Calculated properties

formula & symmetry & theory & lowest Γ-point phonon frequency excluding acoustic modes (imaginary reported as negative) [cm-1] \\
\hline
hexagonal Zr6GeSb2 & P-62m, no. 189 & PET-OMAD-S (machine-learned potential) & 78.45 \\
orthorhombic CoGa2 & Fddd, no. 70 & PBEsol & 69.30 \\
cubic HfPdAgAl & F-43m, no. 216 & PBEsol & 99.92 \\
Au2Ag6Sb & Immm & PBEsol & 52.86 \\
trigonal ordered Mg0.25Cd0.5Hg0.25Te & P3m1, no. 156 & MACE-MPA-0+D3(BJ) (machine-learned potential) & 19.61 \\
tetragonal Ta2NbWC4 & P4mm, no. 99 & PET-OMAD-S (machine-learned potential) & 45.64 \\
orthorhombic MoPt5 & Cmmm, no. 65 & MACE-MPA-0 (machine-learned potential) & 90.52 \\
tetragonal La3ZnIn2 & P4/mmm, no. 123 & WC & 58.05 \\
rhombohedral Sc2Ag2C & R-3m, no. 166 & PET-OMAD-S (machine-learned potential) & 64.17 \\
tetragonal ordered Hf0.5Zr0.5NbSn & I4mm, no. 107 & PET-OMat-S (machine-learned potential) & 68.10 \\
orthorhombic V2Pd3 & Cmcm, no. 63 & MEAM (force field) & 107.7 \\
monoclinic ordered HfS0.5Se1.5 & P2/m, no. 10 & rVV10 & 36.67 \\